First-principles data

| crystal | symmetry | system | functional | remark | result |
|---|---|---|---|---|---|
| Cu4MnSe4 | I-42m | - | DFT-HSE06 | - | largest spin moment on one atom 4.118 μB |
| strontium dithionate | R3 | two-dimensional structure, 4-layer | r2SCAN+D3(BJ) | doubtful | ionization energy 8.21 eV |
| TiSi3C4 | Cm | - | PET-OMat-S+D3(BJ) (machine-learned potential) | without LO-TO splitting | highest zone-center phonon 817 cm⁻¹ |
| Cs2Mo3As3 | P-6m2 | Ge on the As site (Ge_{As}) (site 2 of 2), 1 in every 12 substituted | HSE12s | - | density of states within about 0.4 eV of the Fermi level 0.354 states/eV per atom |
| Sr4PbO5 | I4 | - | HSE12 | - | calculated widest gap near the Fermi level 4.073 eV; calculated gap between filled and empty levels 4.073 eV |
| WMo4N5 | P-6m2 | C on the N site (C_{N}) (site 3 of 3), 1 in every 20 substituted | DFT-r2SCAN | - | lattice constant a 2.865 Å; lattice constant c 14.23 Å; mean distance from the doped site to its 6 nearest neighbours 2.177 Å; change in volume per atom 0.110 % |
| full-Heusler MnCo2Sn | - | Cr on the Sn site (Cr_{Sn}), 1 in every 8 substituted | PET-OMat-S (machine-learned potential) | - | substitution energy 0.99 eV |
| CaLa2Pt2 | P4/mbm | - | MACE-MPA-0 (machine-learned potential) | - | bulk modulus 63 GPa |